Calculated properties

compound; case; method; mag. moment on the F (atomic spheres, 6.52 fs) [μB]; mag. moment on the F (atomic spheres, 14.16 fs) [μB]; mag. moment on the F (atomic spheres, 23.58 fs) [μB]; mag. moment on the F (atomic spheres, 35.4 fs) [μB]; mag. moment on the F (atomic spheres, 49.9 fs) [μB]; mag. moment on the F (atomic spheres, 70.04 fs) [μB]
Si(110), with one H on each top Si atom, then modified (H replaced by F: 9.6 per nm²); recoil ejection of F from the surface, kick along the outward normal to the F atom, which has 1 F-Si bond to the surface and lies 0.05 Å below the highest atom, 1.25 nm² cell at 0 K, one trajectory after a recoil of 7.238 eV; r²SCAN molecular dynamics; 0.00; 0.00; 0.00; 0.48; 0.57; 0.61